Calculated properties

1. gaseous BCl2(NCO), name: dichloro(isocyanato)borane: binary-encounter-Bethe (BEB) theory on Hartree-Fock orbitals with an ωB97M-V threshold (remark: not checked against measurements) total electron-impact ionization cross section at 100 eV 10.9 Å², total electron-impact ionization cross section at 200 eV 8.89 Å², total electron-impact ionization cross section at 500 eV 5.32 Å², total electron-impact ionization cross section at 1000 eV 3.25 Å²
2. bixbyite indium oxide, Cr at the In position (CrIn), at the In site with 6 O neighbors (average distance 2.19 Å), spin moment 1 μB in the +2 charge state and 2 μB in the +1 charge state: HISS (remark: the carrier changes its orbital on the way; the host also self-traps holes; such barriers missed their lab check, and real ones can be far lower) classical capture barrier from the configuration-coordinate curves (hole capture at charge +1) 0.09 eV, Marcus capture barrier (hole capture at charge +1) 0.08 eV